- Fe2PdPtTe8 in C2/m, +1% biaxial strain in the (001) plane: GGA-PBEsol (remark: doubtful) shortest Te–X distance (X in the first shell) 2.544 angstrom